Simulation summary

Compound & Symmetry & Theory & Result \\
\hline
Ni$_{3}$Ir & P6$_{3}$/mmc & r²SCAN & first-neighbor distance r(Ni–Ni) 2.52 angstrom; distance between the nearest nickel and iridium atoms 2.55 angstrom \\
Zr$_{6}$Os$_{7}$Al$_{16}$ & Fm$\bar{3}$m & r²SCAN & distance between the nearest osmium and aluminum atoms 2.52 angstrom; distance between the nearest zirconium and aluminum atoms 2.92 angstrom \\
DyZn$_{3}$P$_{3}$ & P6$_{3}$/mmc & r²SCAN & distance between the nearest zinc and phosphorus atoms 2.29 angstrom; distance between the nearest dysprosium and phosphorus atoms 2.84 angstrom \\
Li$_{2}$HgInF$_{8}$ & I$\bar{4}$m2 & r²SCAN & distance between the nearest lithium and fluorine atoms 1.83 angstrom; distance between the nearest indium and fluorine atoms 2.06 angstrom; distance between the nearest mercury and fluorine atoms 2.11 angstrom \\
TaNb$_{2}$In & P4/mmm & r²SCAN & distance between the nearest tantalum and niobium atoms 2.84 angstrom; distance between the nearest niobium and indium atoms 2.97 angstrom \\
TbMoO4F & P21/c & r²SCAN & distance between the nearest molybdenum and oxygen atoms 1.73 angstrom; distance between the nearest terbium and fluorine atoms 2.23 angstrom \\
Ba2YF7 & C2/c & r²SCAN & distance between the nearest yttrium and fluorine atoms 2.26 angstrom; distance between the nearest barium and fluorine atoms 2.58 angstrom \\
Ag$_{3}$Cd$_{2}$PuO$_{6}$ & C2/m & r²SCAN & distance between the nearest silver and oxygen atoms 2.06 angstrom; distance between the nearest plutonium and oxygen atoms 2.16 angstrom; distance between the nearest cadmium and oxygen atoms 2.31 angstrom \\
ScTiCr$_{4}$ & I$\bar{4}$m2 & r²SCAN & first-neighbor distance r(Cr–Cr) 2.47 angstrom; distance between the nearest titanium and chromium atoms 2.77 angstrom; distance between the nearest scandium and chromium atoms 2.89 angstrom \\
CsLiLa$_{2}$S$_{4}$ & Cmcm & r²SCAN+rVV10 & distance between the nearest lithium and sulfur atoms 2.42 angstrom; distance between the nearest lanthanum and sulfur atoms 2.85 angstrom; distance between the nearest cesium and sulfur atoms 3.50 angstrom \\
Zn$_{5}$Ge & Cmmm & r²SCAN & first-neighbor distance r(Zn–Zn) 2.70 angstrom; distance between the nearest zinc and germanium atoms 2.77 angstrom \\
RuGa$_{2}$Al$_{6}$ & P$\bar{6}$2m & r²SCAN & distance between the nearest ruthenium and aluminum atoms 2.53 angstrom; distance between the nearest gallium and aluminum atoms 2.60 angstrom \\